DFT results

Q: What does rev-vdW-DF2 give for H2(ad) → 2 H(ad) on Ru(10-15) (EtCp precoverage: 2.4 nm⁻²) (1.69 nm² surface supercell) (remark: this method missed its lab check on clean surfaces' barriers; it may split as it lands)?
A: The activation barrier from the adsorbed reactant is 0.05 eV.

Task: estimate the rev-vdW-DF2 result for a layer of OH adsorbed on the silicon-terminated (021) face of C49-TiSi2 (indexed with a < c < b) (1.36 nm² surface supercell) (remark: not checked against measurements; the surface itself rearranges; lies above a mixture of thinner and denser layers in rev-vdW-DF2).
Answer: mean formation energy per adsorbate (14.7 per nm², against H2O(g) and H2(g)) -1.07 eV

Task: estimate the r2SCAN+rVV10 result for the reaction Si2H6(g) → SiH3* + SiH3* (dissociative adsorption) at the two atoms of one dimer (bare Ge and bare Ge) on otherwise H-terminated Si(001)-(2×1) (surface cell area 2.36 nm²) (remark: this method missed its lab check on barriers).
Answer: activation barrier (from the adsorbed state) 0.82 eV, transition-state energy (relative to the separated reactants) 0.39 eV, reverse barrier 2.64 eV and overall barrier (largest rise from any state to a later one) 0.82 eV

Task: estimate the DFT-PBEsol result for fcc NbH2 (structure optimized with r2SCAN).
Answer: mean Fermi velocity 5.85 ×10⁵ m/s